GGA-PBEsol predicts that Cl at the Σ5 (310)[001] symmetric tilt grain boundary in fcc Rh (1.09 solute atoms per nm²) (remark: the same calculation in r2SCAN missed its lab check) has a solute segregation energy from its most stable site in bulk Rh to the most favourable segregation site (negative for exothermic segregation) of -1.55 eV.